First-principles data

Within PBE0-D3(BJ)//ωB97X-D3(BJ), the gas-phase dissociation Si(OMe)3(acac) → Si(OMe)2(acac) + OCH3 (acac: acetylacetonato) (remark: not checked against measurements) is found to have a BDE at 0 K of 2.75 eV. the gas-phase dissociation BMe2(tBu) → BMe(tBu) + CH3 was studied in B2GP-PLYP-D3(BJ)//ωB97X-D3(BJ) (remark: not checked against measurements), where its BDE at 0 K equals 4.31 eV. the gas-phase dissociation VCp(OH) → VCp + OH was studied in CCSD(T)//ωB97X-D3(BJ) (remark: not checked against measurements), where its BDE at 0 K equals 5.54 eV. the gas-phase dissociation SeH(NEt2) → Se(NEt2) + H was studied in B2GP-PLYP-D3(BJ)//ωB97X-D3(BJ) (remark: not checked against measurements), where its BDE at 0 K equals 2.58 eV.